Computed values

r²SCAN run on Pb2CdSnSe4 (space group No. 160), +0.8% uniaxial strain along [0001] finished: min. optical phonon freq. at Γ (imag. as negative) = 29.50 cm-1